DFT results

Q: What does DFT-PBEsol give for a neutral Zn-site vacancy in LiNbO3-type O3PbZn [R3c] (40-atom supercell)?
A: The net μ_spin per cell is 2 μ_B and the maximum site-projected spin moment is 0.147 μ_B.

Task: estimate the r2SCAN+SOC result for an In atom occupying a Si lattice site (site 2 of 3) in lanthanum titanium iridium silicide (La2TiIr3Si4) [C222] (substitution level 1/12).
Answer: mean density of states in a window of roughly ±0.4 eV centred on EF 0.602 states/eV per atom

Q: What does r2SCAN+SOC give for hafnium zirconium titanium nitride (Hf2Zr2TiN5) [I4mm]?
A: The mean density of states in a window of roughly ±0.4 eV centred on EF is 0.355 states/eV per atom.

Q: What does DFT-r2SCAN give for tantalum molybdenum nitride (TaMo4N5) [Amm2]?
A: The unit-cell parameter a is 2.851 Å, the unit-cell parameter b is 2.878 Å and the lattice parameter c is 24.91 Å.